Task: estimate the HSEsol result for a sheet of CeOTe.
Answer: calculated bandgap energy 0.00 eV

Task: estimate the HSE06@PBE result for monoclinic In2GeSiO7 [Cm].
Answer: calculated bandgap energy 4.24 eV